{"formula": "baddeleyite-type hafnium oxide", "case": "Al_Hf–Sn_Hf, charge state -3", "xc": "r2SCAN", "remark": "such values missed their lab check", "initial-state O 1s binding-energy shift from the perfect crystal (one atom 4.4 Å from the defect's centre) [eV]": -0.96}
{"formula": "gas-phase reaction Zn(iPr)2 → Zn(iPr) + iPr", "xc": "a collision-limit estimate on ωB97M(2)//PBE0-D3(BJ)", "remark": "not checked against measurements", "log10 of an upper bound on the high-pressure rate constant in s⁻¹ (200 °C)": -8.7, "log10 of an upper bound on the high-pressure rate constant in s⁻¹ (300 °C)": -3.7, "log10 of an upper bound on the high-pressure rate constant in s⁻¹ (400 °C)": -0.2}